First-principles data

At the r²SCAN+rVV10 level, a monoclinic TlLiBr4(13-3) slab (P21/c, no. 14) shows a γ_surf of 0.16 J m-2. According to r²SCAN, Ti3Ga2 (I4/mmm) has a formation energy from the elements of -0.43 eV per atom. At the r²SCAN level, the (100) surface of K2Se2O7 (C2/c) shows a valence band maximum below the vacuum level of 7.35 eV. At the r²SCAN level, triclinic WInN3 (P1, no. 1) shows a net magnetization of 0.00 μB per atom. According to r²SCAN+rVV10, tetragonal Mn3P2 (P42/mcm, no. 132) has a formation energy from the elements of -0.52 eV per atom. At the r²SCAN level, C14 Os2Ce (P63/mmc, no. 194) shows a crystal density of 15.81 g/cm³, an energy above the convex hull of competing phases of -109 meV/atom, a cohesion energy of 6.98 eV per atom and an electronic density of states at the Fermi level N(E_F) of 1.03 per eV per atom. At the r²SCAN level, monoclinic La3SrSbSe4 (P2/m, no. 10) shows an average volume per atom of 34.5 Å^3/atom. At the r²SCAN+rVV10 level, rutile MgF2 (P42/mnm) shows a crystal density of 3.21 g/cm³, an energy above the convex hull of competing phases of -3810 meV/atom and a cohesion energy of 5.07 eV per atom. Experimentally, MgF2 (P42/mnm) has a density of 3.18 g/cm³ (Irtran-1) and a cohesive energy of 336.82 kcal/mol (single crystal, atomization enthalpy at 298.15 K). At the G0W0 from r²SCAN level, C6H2O2N4Se9S2 (C2) shows a calculated difference between the direct and fundamental G0W0 band gaps without excitonic effects of 0.10 eV. At the r²SCAN level, cubic In2RuMg2 (Pn-3m, no. 224) shows a crystal density of 5.38 g/cm³ and a cohesion energy of 3.07 eV per atom. According to r²SCAN+rVV10, orthorhombic ScMgRbF6 (Imma, no. 74) (no spin) has a formation energy from the elements of -3.90 eV per atom. At the r²SCAN+rVV10 level, monoclinic Cu2PF (C2/m, no. 12) shows a formation energy from the elements of -0.81 eV per atom. At the r²SCAN level, MgMn22B6 (Fm-3m) shows a formation energy from the elements of -0.14 eV per atom. At the r²SCAN+U level, monoclinic Fe3O5 (P21/c, no. 14) shows a net magnetization of 0.00 μB per atom. At the r²SCAN level, tetragonal CdAuCuO (P4mm, no. 99) shows an average volume per atom of 16.0 Å^3/atom. At the r²SCAN+DMFT at 600 K with a fixed double counting level, ScFe3Rh4 (Im-3m) (double counting: fixed, bands: r2scan, kelvin: 600) shows a magnetic-ion PDOS normalized to the total DOS at the poorer DMFT gap edge (0 when the gap is absent or determined by a wide band) of 0.00 % and a mean long-time local moment on iron in dynamical mean-field theory of 2.80 Bohr magnetons. At the r²SCAN+rVV10 level, HgZn4Se5 (P21) shows a calculated E_gap of 1.29 eV. At the r²SCAN level, Ti2Mo3Mn6In (Immm) shows a crystal density of 7.57 g/cm³, an energy above the convex hull of competing phases of 164 meV/atom, a cohesion energy of 3.94 eV per atom and an electronic density of states at the Fermi level N(E_F) of 0.75 per eV per atom. According to r²SCAN, monoclinic TiSrO3 (C2/c, no. 15) has a calculated min. direct gap of 4.77 eV. Experiment gives TiSrO3 (cubic perovskite, Pm-3m) a smallest direct gap of 3.75 eV. At the r²SCAN+rVV10 level, rhombohedral Pb5Po2S3 (R-3m, no. 166) shows a net magnetization of 0.00 μB per atom. According to r²SCAN+rVV10, tetragonal Cu3TiP2 (P4/nmm, no. 129) has a formation energy from the elements of -0.45 eV per atom. According to r²SCAN, monoclinic Ir5Os2Ru3Re2 (Pm, no. 6) has a crystal density of 19.92 g/cm³, an energy above the convex hull of competing phases of 0 meV/atom, a cohesion energy of 7.30 eV per atom and an electronic density of states at the Fermi level N(E_F) of 0.66 per eV per atom. According to r²SCAN, monoclinic Ga3Ge2 (P21/m, no. 11) has an average volume per atom of 21.2 Å^3/atom. According to r²SCAN, cubic V4Sr3O12 (Im-3m, no. 229) has a B_0 of 206 GPa. At the r²SCAN+rVV10 level, Ca2ScAsS2 (I4/mmm) shows a formation energy from the elements of -2.18 eV per atom. According to r²SCAN+rVV10, cubic ordered YSb0.75As0.25 (Pm-3m, no. 221) has a B_0 of 69 GPa. At the r²SCAN level, orthorhombic In4LaCa (Imm2, no. 44) shows an average volume per atom of 28.0 Å^3/atom. According to r²SCAN+U, orthorhombic CuPrO3 (Pnma, no. 62) has a crystal density of 6.69 g/cm³ and an energy above the convex hull of competing phases of 48 meV/atom. At the r²SCAN+rVV10 level, monoclinic Ti2CoTe5 (C2/m, no. 12) shows a formation energy from the elements of -0.64 eV per atom. At the r²SCAN level, tetragonal IrTiO4 (I-4m2, no. 119) shows a maximum magnetic moment on an individual atom of 0.31 Bohr magnetons, a saturation magnetization of 0.00 T, a Fermi-level spin polarization magnitude of 0.00 % and an energy of the lowest non-ferromagnetic order relative to the ferromagnetic state of -8 meV per magnetic atom. According to r²SCAN, triclinic Nb2La4Ba2O13 (P-1, no. 2) has a net magnetization of 0.00 μB per atom. According to r²SCAN+rVV10, Sn2Mo3O8 (R3m) (no spin) has a formation energy from the elements of -1.91 eV per atom.